Calculated properties

| Crystal | Space group | System | experiment | Functional | Remark | net magnetic moment μ [μB/atom] |
|---|---|---|---|---|---|---|
| Mn1 Pt4 Ti2 V1 | Cmmm | - | - | AM05 | doubtful | 0.33 |
| nickel tin fluoride NiSnF<sub>6</sub> | R-3, No. 148 | ε_[0001] = -3%, uniaxial | - | r2SCAN-L | - | 0.25 |
| FeN<sub>2</sub> (iron dinitride) | Pnnm, No. 58 | - | - | DFT-LDA | - | 0.00 |
| intermetallic Au<sub>3</sub>AgNi<sub>2</sub> | P4/mmm, No. 123 | - | - | GGA-PBEsol | - | 0.02 |
| iron nickel germanide FeNi<sub>2</sub>Ge | Fm-3m, No. 225 | - | - | rMGGAC | - | 0.98 |
| intermetallic Co<sub>5</sub>Al<sub>3</sub> | Im-3m, No. 229 | - | - | r2SCAN+rVV10 | - | 0.75 |
| zirconium cobalt boride ZrCo<sub>3</sub>B | Pm-3m, No. 221 | in the ZrRh<sub>3</sub>B lattice | - | GAM | - | 0.61 |
| CrFe2Pd2 | I4/mmm | at 3 GPa | - | DFT-LDA | doubtful: the result may owe much to the strain of another method's geometry | 0.71 |
| rhombohedral perovskite praseodymium aluminate | - | - | - | HSE12s | - | 0.40 |
| lanthanum osmium hydride LaOsH<sub>6</sub> | R-3m, No. 166 | in the ThOsH<sub>6</sub> lattice | - | GGA-PBEsol | - | 0.12 |
| intermetallic Y<sub>2</sub>RuFeZn | Imm2, No. 44 | - | - | r2SCAN+rVV10 | - | 0.43 |
| intermetallic MgPt<sub>2</sub>Co | C2/m, No. 12 | - | - | HSE | - | 0.67 |
| vanadium chromium sulfide V<sub>2</sub>CrS<sub>6</sub> | P-31m, No. 162 | - | - | HSE | - | 0.45 |
| intermetallic HfFe<sub>4</sub>Pd | F-43m, No. 216 | - | - | PBEsol+SOC | - | 1.41 |
| manganese platinum sulfide MnPtS<sub>4</sub> | P-1, No. 2 | - | - | HSE | - | 0.00 |
| L12 MnNi<sub>3</sub> | Pm-3m, No. 221 | ε_[110] = -1%, uniaxial | unstrained MnNi3 (Pm-3m): saturation moment per atom = 1.015 μB (ordered, annealed 3 weeks at 470 C, extrapolated to infinite field and 0 K, specific magnetization) | DFT-LDA | - | 1.21 |
| calcium gold manganese silicide CaAuMnSi<sub>2</sub> | I-4m2, No. 119 | - | - | GGA-PBEsol | - | 0.62 |
| zirconium vanadium nickel germanide ZrVNi<sub>2</sub>Ge<sub>4</sub> | P4mm, No. 99 | in the ZrTiNi<sub>2</sub>Ge<sub>4</sub> lattice | - | GGA-PBEsol | - | 0.12 |
| L12-ordered Fe<sub>3</sub>Pt | - | under biaxial strain of +1.5% in the (111) plane | unstrained Fe3Pt (Cu3Au (L1_2) type, ordered, Pm-3m): saturation moment per atom = 2.2 μB (extrapolated to 0 K, magnetization) | SCAN | - | 2.33 |
| intermetallic MnCo<sub>2</sub>Sn | Fm-3m, No. 225 | - | saturation moment per atom = 1.27 μB | PBEsol+SOC | - | 1.26 |
| strontium iron copper oxide Sr<sub>2</sub>FeCuO<sub>6</sub> | R-3, No. 148 | in the Sr<sub>2</sub>FeAuO<sub>6</sub> lattice | - | GGA-PBEsol | - | 0.39 |
| intermetallic NdIr<sub>2</sub> | Fd-3m, No. 227 | - | saturation moment per atom = 0.49 μB (cubic Laves) | LDA+U | - | 1.10 |
| barium cobalt sulfide Ba<sub>2</sub>Co<sub>3</sub>S<sub>5</sub> | Cmmm, No. 65 | - | - | GGA-PBEsol | not the ground state; doubtful: it relaxed to a cell whose proportions differ from the given one's by over 8% | 0.41 |
| intermetallic FePt<sub>2</sub>Zn | P4/mmm, No. 123 | - | - | WC | - | 0.88 |
| Ba2 La1 O6 Ru1 | P-1 | - | - | r2SCAN+SOC | not the ground state | 0.30 |
| MnCu4In | F-43m | +1% uniaxial strain along [110] | - | GGA-PBEsol | - | 0.67 |
| intermetallic CrIr<sub>3</sub> | Pm-3m, No. 221 | - | - | GGA-PBEsol | - | 0.27 |
| VFeCoGa | F-43m | +0.8% biaxial strain in the (001) plane | - | DFT-LDA | - | 0.22 |
| MnIrCoPb | F-43m | at 12 GPa | - | PBEsol+SOC | - | 1.25 |
| GdSiO | C2/m, No. 12 | - | - | HSE | - | 0.00 |
| intermetallic FeBe<sub>3</sub> | P4/mmm, No. 123 | ε_[110] = +0.8%, uniaxial | - | r2SCAN+SOC | not the ground state | 0.00 |
| intermetallic MnNi<sub>2</sub>Al<sub>3</sub> | P4/mmm, No. 123 | - | - | AM05 | - | 0.34 |